Computed values

* C-type yttria, Al_{Y}–Zr_{Y} complex, charge 0, spin 1/2, on the Y site with 6 O at a mean 2.28 Å and the Y site with 6 O at a mean 2.28 Å, about C1 symmetry, nucleus: Y with 6 O at 2.26 to 2.34 Å, 3.85 Å from the atom with the most spin: DD-PBE0 on HSE06 geometries (remark: hardly checked against measurements for such a metal; the orbital term is left out, and may be large; the isotropic part lacks core polarization) isotropic ⁸⁹Y hyperfine coupling a -20.0 MHz, axial ⁸⁹Y hyperfine coupling b (A∥ = a + 2b) -1.01 MHz